Simulation summary

According to Boltzmann equation in r2SCAN+U, with Ag's mass set to 300, 2H-AgFeO2 (P63/mmc) (temperature: 300, mass of: Ag, mass: 300.0) has a mean width of the phonons, as a share of their frequency, at 300 K by the Boltzmann equation in r2SCAN+U, with one element's mass changed of 1.78 %, a share of the lattice thermal conductivity that is tunnelling between modes at 300 K by the Boltzmann equation in r2SCAN+U, with one element's mass changed of 0.64 %, a share of the heat-carrying phonons' scattering that is by four-phonon collisions at 300 K by the Boltzmann equation in r2SCAN+U, with one element's mass changed of 16.7 % and a free path beyond which half of the heat is carried at 300 K by the Boltzmann equation in r2SCAN+U, with one element's mass changed of 57.4 nm.
According to Boltzmann equation in r2SCAN+U, with Ca's mass set to 87.6, RaCaCu2O4 (P4/mmm) (temperature: 300, grain: 50, mass of: Ca, mass: 87.6) has a mean width of the phonons, as a share of their frequency, at 300 K by the Boltzmann equation in r2SCAN+U, with one element's mass changed of 3.49 %, a share of the lattice thermal conductivity that is tunnelling between modes at 300 K by the Boltzmann equation in r2SCAN+U, with one element's mass changed of 6.49 %, a share of the heat-carrying phonons' scattering that is by four-phonon collisions at 300 K by the Boltzmann equation in r2SCAN+U, with one element's mass changed of 7.6 % and a free path beyond which half of the heat is carried at 300 K by the Boltzmann equation in r2SCAN+U, with one element's mass changed of 7.6 nm.
At the Boltzmann equation in r2SCAN+U, with Cd's mass set to 24.3 level, CdNi2O4 (I41/amd) (temperature: 300, mass of: Cd, mass: 24.3) shows a mean width of the phonons, as a share of their frequency, at 300 K by the Boltzmann equation in r2SCAN+U, with one element's mass changed of 1.57 %, a share of the lattice thermal conductivity that is tunnelling between modes at 300 K by the Boltzmann equation in r2SCAN+U, with one element's mass changed of 4.75 %, a share of the heat-carrying phonons' scattering that is by four-phonon collisions at 300 K by the Boltzmann equation in r2SCAN+U, with one element's mass changed of 3.2 % and a free path beyond which half of the heat is carried at 300 K by the Boltzmann equation in r2SCAN+U, with one element's mass changed of 34.3 nm.
At the Boltzmann equation in r2SCAN+U, with Hf's mass set to 12 level, WHfO4 (I41/amd, No. 141) (temperature: 300, mass of: Hf, mass: 12.0) shows a mean width of the phonons, as a share of their frequency, at 300 K by the Boltzmann equation in r2SCAN+U, with one element's mass changed of 2.31 %, a share of the lattice thermal conductivity that is tunnelling between modes at 300 K by the Boltzmann equation in r2SCAN+U, with one element's mass changed of 7.34 %, a share of the heat-carrying phonons' scattering that is by four-phonon collisions at 300 K by the Boltzmann equation in r2SCAN+U, with one element's mass changed of 3.0 % and a free path beyond which half of the heat is carried at 300 K by the Boltzmann equation in r2SCAN+U, with one element's mass changed of 40.6 nm.
According to Boltzmann equation in r2SCAN+U, with Sn's mass set to 47.9, SnNi4GeO8 (Immm, No. 71) (temperature: 300, mass of: Sn, mass: 47.9) has a mean width of the phonons, as a share of their frequency, at 300 K by the Boltzmann equation in r2SCAN+U, with one element's mass changed of 2.05 %, a share of the lattice thermal conductivity that is tunnelling between modes at 300 K by the Boltzmann equation in r2SCAN+U, with one element's mass changed of 4.37 %, a share of the heat-carrying phonons' scattering that is by four-phonon collisions at 300 K by the Boltzmann equation in r2SCAN+U, with one element's mass changed of 3.8 % and a free path beyond which half of the heat is carried at 300 K by the Boltzmann equation in r2SCAN+U, with one element's mass changed of 36.5 nm.
At the Boltzmann equation in r2SCAN+U, with Bi's mass set to 55.9 level, mullite-type Fe4Bi2O9 (temperature: 300, grain: 50, mass of: Bi, mass: 55.9) shows a mean width of the phonons, as a share of their frequency, at 300 K by the Boltzmann equation in r2SCAN+U, with one element's mass changed of 2.77 %, a share of the lattice thermal conductivity that is tunnelling between modes at 300 K by the Boltzmann equation in r2SCAN+U, with one element's mass changed of 14.31 %, a share of the heat-carrying phonons' scattering that is by four-phonon collisions at 300 K by the Boltzmann equation in r2SCAN+U, with one element's mass changed of 13.2 % and a free path beyond which half of the heat is carried at 300 K by the Boltzmann equation in r2SCAN+U, with one element's mass changed of 54.4 nm.
According to Boltzmann equation in r2SCAN+U, with Nb's mass set to 180.9, VNb4MgO12 (P1, No. 1) (temperature: 300, mass of: Nb, mass: 180.9) has a mean width of the phonons, as a share of their frequency, at 300 K by the Boltzmann equation in r2SCAN+U, with one element's mass changed of 2.03 %, a share of the lattice thermal conductivity that is tunnelling between modes at 300 K by the Boltzmann equation in r2SCAN+U, with one element's mass changed of 6.26 %, a share of the heat-carrying phonons' scattering that is by four-phonon collisions at 300 K by the Boltzmann equation in r2SCAN+U, with one element's mass changed of 5.3 % and a free path beyond which half of the heat is carried at 300 K by the Boltzmann equation in r2SCAN+U, with one element's mass changed of 45.3 nm.
At the Boltzmann equation in r2SCAN+U, with O's mass set to 64 level, NiK2O2 (I4/mmm, No. 139) (temperature: 300, mass of: O, mass: 64.0) shows a mean width of the phonons, as a share of their frequency, at 300 K by the Boltzmann equation in r2SCAN+U, with one element's mass changed of 3.41 %, a share of the lattice thermal conductivity that is tunnelling between modes at 300 K by the Boltzmann equation in r2SCAN+U, with one element's mass changed of 4.76 %, a share of the heat-carrying phonons' scattering that is by four-phonon collisions at 300 K by the Boltzmann equation in r2SCAN+U, with one element's mass changed of 21.7 % and a free path beyond which half of the heat is carried at 300 K by the Boltzmann equation in r2SCAN+U, with one element's mass changed of 13.9 nm.
According to Boltzmann equation in r2SCAN+U, with U's mass set to 58.7, Cr2UO6 (P-31m) (temperature: 300, grain: 20, mass of: U, mass: 58.7) has a mean width of the phonons, as a share of their frequency, at 300 K by the Boltzmann equation in r2SCAN+U, with one element's mass changed of 0.56 %, a share of the lattice thermal conductivity that is tunnelling between modes at 300 K by the Boltzmann equation in r2SCAN+U, with one element's mass changed of 1.10 %, a share of the heat-carrying phonons' scattering that is by four-phonon collisions at 300 K by the Boltzmann equation in r2SCAN+U, with one element's mass changed of 2.9 % and a free path beyond which half of the heat is carried at 300 K by the Boltzmann equation in r2SCAN+U, with one element's mass changed of 54.5 nm.
According to Boltzmann equation in r2SCAN+U+rVV10, with I's mass set to 79.9, MoI3 (P63/mcm) (temperature: 300, mass of: I, mass: 79.9) has a mean width of the phonons, as a share of their frequency, at 300 K by the Boltzmann equation in r2SCAN+U, with one element's mass changed of 1.35 %, a share of the lattice thermal conductivity that is tunnelling between modes at 300 K by the Boltzmann equation in r2SCAN+U, with one element's mass changed of 2.09 %, a share of the heat-carrying phonons' scattering that is by four-phonon collisions at 300 K by the Boltzmann equation in r2SCAN+U, with one element's mass changed of 24.3 % and a free path beyond which half of the heat is carried at 300 K by the Boltzmann equation in r2SCAN+U, with one element's mass changed of 16.5 nm.
At the Boltzmann equation in r2SCAN+U, with Mn's mass set to 24.3 level, MnTi2O10P2 (P21/c, No. 14) (temperature: 300, grain: 20, mass of: Mn, mass: 24.3) shows a mean width of the phonons, as a share of their frequency, at 300 K by the Boltzmann equation in r2SCAN+U, with one element's mass changed of 2.11 %, a share of the lattice thermal conductivity that is tunnelling between modes at 300 K by the Boltzmann equation in r2SCAN+U, with one element's mass changed of 14.12 %, a share of the heat-carrying phonons' scattering that is by four-phonon collisions at 300 K by the Boltzmann equation in r2SCAN+U, with one element's mass changed of 9.5 % and a free path beyond which half of the heat is carried at 300 K by the Boltzmann equation in r2SCAN+U, with one element's mass changed of 25.1 nm.
At the Boltzmann equation in r2SCAN+U, with Cd's mass set to 40.1 level, CdCu3O4 (Pm-3n, No. 223) (temperature: 300, mass of: Cd, mass: 40.1) shows a mean width of the phonons, as a share of their frequency, at 300 K by the Boltzmann equation in r2SCAN+U, with one element's mass changed of 2.70 %, a share of the lattice thermal conductivity that is tunnelling between modes at 300 K by the Boltzmann equation in r2SCAN+U, with one element's mass changed of 9.00 %, a share of the heat-carrying phonons' scattering that is by four-phonon collisions at 300 K by the Boltzmann equation in r2SCAN+U, with one element's mass changed of 7.0 % and a free path beyond which half of the heat is carried at 300 K by the Boltzmann equation in r2SCAN+U, with one element's mass changed of 33.0 nm.
According to Boltzmann equation in r2SCAN+U, with Sr's mass set to 226, SrMn2O9P2 (C2, No. 5) (temperature: 300, mass of: Sr, mass: 226.0) has a mean width of the phonons, as a share of their frequency, at 300 K by the Boltzmann equation in r2SCAN+U, with one element's mass changed of 2.49 %, a share of the lattice thermal conductivity that is tunnelling between modes at 300 K by the Boltzmann equation in r2SCAN+U, with one element's mass changed of 14.34 %, a share of the heat-carrying phonons' scattering that is by four-phonon collisions at 300 K by the Boltzmann equation in r2SCAN+U, with one element's mass changed of 19.9 % and a free path beyond which half of the heat is carried at 300 K by the Boltzmann equation in r2SCAN+U, with one element's mass changed of 8.7 nm.
At the Boltzmann equation in r2SCAN+U, with Mo's mass set to 27 level, Mo2MgO4 (Fd-3m, No. 227) (temperature: 300, mass of: Mo, mass: 27.0) shows a mean width of the phonons, as a share of their frequency, at 300 K by the Boltzmann equation in r2SCAN+U, with one element's mass changed of 0.45 %, a share of the lattice thermal conductivity that is tunnelling between modes at 300 K by the Boltzmann equation in r2SCAN+U, with one element's mass changed of 2.40 %, a share of the heat-carrying phonons' scattering that is by four-phonon collisions at 300 K by the Boltzmann equation in r2SCAN+U, with one element's mass changed of 12.0 % and a free path beyond which half of the heat is carried at 300 K by the Boltzmann equation in r2SCAN+U, with one element's mass changed of 84.0 nm.
At the Boltzmann equation in r2SCAN+U, with Bi's mass set to 59 level, Ni2BiBP2O10 (P21/m, No. 11) (temperature: 300, grain: 20, mass of: Bi, mass: 59.0) shows a mean width of the phonons, as a share of their frequency, at 300 K by the Boltzmann equation in r2SCAN+U, with one element's mass changed of 2.30 %, a share of the lattice thermal conductivity that is tunnelling between modes at 300 K by the Boltzmann equation in r2SCAN+U, with one element's mass changed of 12.88 %, a share of the heat-carrying phonons' scattering that is by four-phonon collisions at 300 K by the Boltzmann equation in r2SCAN+U, with one element's mass changed of 8.5 % and a free path beyond which half of the heat is carried at 300 K by the Boltzmann equation in r2SCAN+U, with one element's mass changed of 30.1 nm.
According to Boltzmann equation in r2SCAN+U, with Te's mass set to 79, MnTeO3 (Pnma, No. 62) (temperature: 300, mass of: Te, mass: 79.0) has a mean width of the phonons, as a share of their frequency, at 300 K by the Boltzmann equation in r2SCAN+U, with one element's mass changed of 4.17 %, a share of the lattice thermal conductivity that is tunnelling between modes at 300 K by the Boltzmann equation in r2SCAN+U, with one element's mass changed of 19.35 %, a share of the heat-carrying phonons' scattering that is by four-phonon collisions at 300 K by the Boltzmann equation in r2SCAN+U, with one element's mass changed of 9.4 % and a free path beyond which half of the heat is carried at 300 K by the Boltzmann equation in r2SCAN+U, with one element's mass changed of 10.3 nm.
At the Boltzmann equation in r2SCAN+U, with Sr's mass set to 137.3 level, SrFe(PO4)F2 (P21/c) (temperature: 300, mass of: Sr, mass: 137.3) shows a mean width of the phonons, as a share of their frequency, at 300 K by the Boltzmann equation in r2SCAN+U, with one element's mass changed of 3.74 %, a share of the lattice thermal conductivity that is tunnelling between modes at 300 K by the Boltzmann equation in r2SCAN+U, with one element's mass changed of 37.15 %, a share of the heat-carrying phonons' scattering that is by four-phonon collisions at 300 K by the Boltzmann equation in r2SCAN+U, with one element's mass changed of 19.0 % and a free path beyond which half of the heat is carried at 300 K by the Boltzmann equation in r2SCAN+U, with one element's mass changed of 1.4 nm.
At the Boltzmann equation in r2SCAN+U, with Dy's mass set to 40 level, CrDy3O6 (R-3, No. 148) (temperature: 300, grain: 50, mass of: Dy, mass: 40.0) shows a mean width of the phonons, as a share of their frequency, at 300 K by the Boltzmann equation in r2SCAN+U, with one element's mass changed of 0.82 %, a share of the lattice thermal conductivity that is tunnelling between modes at 300 K by the Boltzmann equation in r2SCAN+U, with one element's mass changed of 3.44 %, a share of the heat-carrying phonons' scattering that is by four-phonon collisions at 300 K by the Boltzmann equation in r2SCAN+U, with one element's mass changed of 2.3 % and a free path beyond which half of the heat is carried at 300 K by the Boltzmann equation in r2SCAN+U, with one element's mass changed of 65.2 nm.
According to Boltzmann equation in r2SCAN+U, with O's mass set to 64, spinel Ni2GeO4 (temperature: 300, grain: 50, mass of: O, mass: 64.0) has a mean width of the phonons, as a share of their frequency, at 300 K by the Boltzmann equation in r2SCAN+U, with one element's mass changed of 0.66 %, a share of the lattice thermal conductivity that is tunnelling between modes at 300 K by the Boltzmann equation in r2SCAN+U, with one element's mass changed of 2.32 %, a share of the heat-carrying phonons' scattering that is by four-phonon collisions at 300 K by the Boltzmann equation in r2SCAN+U, with one element's mass changed of 4.8 % and a free path beyond which half of the heat is carried at 300 K by the Boltzmann equation in r2SCAN+U, with one element's mass changed of 50.3 nm.
At the Boltzmann equation in r2SCAN+U, with K's mass set to 137.3 level, NiKAsO4 (R-3, No. 148) (temperature: 300, mass of: K, mass: 137.3) shows a mean width of the phonons, as a share of their frequency, at 300 K by the Boltzmann equation in r2SCAN+U, with one element's mass changed of 2.17 %, a share of the lattice thermal conductivity that is tunnelling between modes at 300 K by the Boltzmann equation in r2SCAN+U, with one element's mass changed of 6.66 %, a share of the heat-carrying phonons' scattering that is by four-phonon collisions at 300 K by the Boltzmann equation in r2SCAN+U, with one element's mass changed of 8.0 % and a free path beyond which half of the heat is carried at 300 K by the Boltzmann equation in r2SCAN+U, with one element's mass changed of 71.5 nm.
At the Boltzmann equation in r2SCAN+U, with O's mass set to 51 level, FeCo2O4 (Imma, No. 74) (temperature: 300, grain: 50, mass of: O, mass: 51.0) shows a mean width of the phonons, as a share of their frequency, at 300 K by the Boltzmann equation in r2SCAN+U, with one element's mass changed of 0.75 %, a share of the lattice thermal conductivity that is tunnelling between modes at 300 K by the Boltzmann equation in r2SCAN+U, with one element's mass changed of 1.90 %, a share of the heat-carrying phonons' scattering that is by four-phonon collisions at 300 K by the Boltzmann equation in r2SCAN+U, with one element's mass changed of 4.0 % and a free path beyond which half of the heat is carried at 300 K by the Boltzmann equation in r2SCAN+U, with one element's mass changed of 75.8 nm.
At the Boltzmann equation in r2SCAN+U, with Ga's mass set to 180.9 level, MnFeGaO4 (Imma) (temperature: 300, mass of: Ga, mass: 180.9) shows a mean width of the phonons, as a share of their frequency, at 300 K by the Boltzmann equation in r2SCAN+U, with one element's mass changed of 2.08 %, a share of the lattice thermal conductivity that is tunnelling between modes at 300 K by the Boltzmann equation in r2SCAN+U, with one element's mass changed of 3.23 %, a share of the heat-carrying phonons' scattering that is by four-phonon collisions at 300 K by the Boltzmann equation in r2SCAN+U, with one element's mass changed of 4.1 % and a free path beyond which half of the heat is carried at 300 K by the Boltzmann equation in r2SCAN+U, with one element's mass changed of 125.4 nm.
At the Boltzmann equation in r2SCAN+U, with Ba's mass set to 28 level, NiHo2BaO5 (Immm, No. 71) (temperature: 300, mass of: Ba, mass: 28.0) shows a mean width of the phonons, as a share of their frequency, at 300 K by the Boltzmann equation in r2SCAN+U, with one element's mass changed of 4.63 %, a share of the lattice thermal conductivity that is tunnelling between modes at 300 K by the Boltzmann equation in r2SCAN+U, with one element's mass changed of 12.66 %, a share of the heat-carrying phonons' scattering that is by four-phonon collisions at 300 K by the Boltzmann equation in r2SCAN+U, with one element's mass changed of 10.2 % and a free path beyond which half of the heat is carried at 300 K by the Boltzmann equation in r2SCAN+U, with one element's mass changed of 15.3 nm.
At the Boltzmann equation in r2SCAN+U, with K's mass set to 6.9 level, CrKO2 (P63/mmc, No. 194) (temperature: 300, mass of: K, mass: 6.9) shows a mean width of the phonons, as a share of their frequency, at 300 K by the Boltzmann equation in r2SCAN+U, with one element's mass changed of 0.56 %, a share of the lattice thermal conductivity that is tunnelling between modes at 300 K by the Boltzmann equation in r2SCAN+U, with one element's mass changed of 0.68 %, a share of the heat-carrying phonons' scattering that is by four-phonon collisions at 300 K by the Boltzmann equation in r2SCAN+U, with one element's mass changed of 5.3 % and a free path beyond which half of the heat is carried at 300 K by the Boltzmann equation in r2SCAN+U, with one element's mass changed of 26.6 nm.